Calculated properties

At the revPBE level, a 2D slab of Ga5 In1 Se6 (remark: doubtful) shows an ionization potential of 5.7 eV. According to DFT-r2SCAN, As substituting for Se in Sn2SeO3 (space group R-3m) (1 in 4) has a net spin moment of the cell of 0.997 μB and a largest spin moment on one atom of 0.325 μB. According to DFT-PBEsol, the (1 0 0) α-As2Te3 surface (space group #12) (13.9 Å thick film) has an ionization potential of 4.9 eV. At the DFT-PBEsol level, the (1 1 0) orthorhombic As2 Fe1 K1 Mn1 surface (space group #67) (7.3 Å thick film) shows a surface energy of 1.0 J/m². According to PBE+D3(BJ), a 2D slab of orthorhombic Br4 Hf2 N4 Ti1 Zr1 (space group #42) (1L) has a theoretical smallest direct gap of 1.415 eV. At the DFT-PBE level, the (0001) surface of InGaO3 (space group R-3) (18.8 Å film) shows an electron affinity of 4.4 eV. At the DFT-r2SCAN level, neutral V_Ca in rutile-type CaBr2 (supercell of 24 atoms) shows a mean outward shift of the defect site's first shell of neighbours of -0.004 Å and a largest shift of a host atom of 0.075 Å. At the DFT (LDA) level, a (11-20)-cut slab of Co1 Cu1 (thickness t ≈ 7 Å) shows a net moment of 0.8 μB per atom. At the DFT-r2SCAN level, trigonal Au3 Cu1 Sn4 (space group #164) shows a density of states within about 0.4 eV of the Fermi level of 0.308 states/eV per atom. Experimentally, WO3 (P21/c) has a bulk modulus of 27 GPa. At the DFT-r2SCAN level, hexagonal WO3 (space group #191) shows a bulk modulus of 194 GPa. Experimentally, bulk CuInTe2 (chalcopyrite, I-42d) has a band gap of 0.95 eV (298 K). At the DFT-HSE06 level, the (11-20) surface of CuInTe2 (space group P3m1) (8.8 Å film) shows a theoretical smallest direct gap of 0.943 eV. According to PET-MAD-S 1.6 (machine-learned potential), neutral V_Ta in hexagonal N5 Nb4 Ta1 (space group #187) (pure-element reservoirs, 40-atom supercell) has a defect formation energy of 3.1 eV.